DFT results

When Ca4Nb2O9 (P1, no. 1) is calculated with r2SCAN, the DOS effective mass md* of the conduction band is 3.2 m_e, the effective density of states at the conduction band edge at 300 K is 1.4e+20 per cm³, the energy distance from the lowest conduction band to the next is 0.38 eV, the effective hole mass is 4.3 m_e, the hole DOS mass mdh is 4.1 m_e and the effective density of states for holes at T = 300 K is 2.1e+20 per cm³.
When NaTa(AsO4)2 (C2/m, no. 12) is calculated with r2SCAN, the DOS effective mass md* of the conduction band is 2.1 m_e, the effective density of states at the conduction band edge at 300 K is 7.8e+19 per cm³, the energy distance from the lowest conduction band to the next is 0.83 eV, the effective hole mass is 3.7 m_e, the hole DOS mass mdh is 10 m_e and the effective density of states for holes at T = 300 K is 8.5e+20 per cm³.